Q: What does HSE06 give for monoclinic Al3Ca2GaTe8 (Pm) (remark: doubtful: it includes the strain energy of another functional's geometry)?
A: The energy of mixing from CaAl2Te4 and CaGa2Te4 in the Cccm structure is 0.391 meV/atom.